HSE06 run on TlOsOCl4 in C2/m, #12, +2% biaxial strain in the (100) plane finished: theoretical band gap = 0.00 eV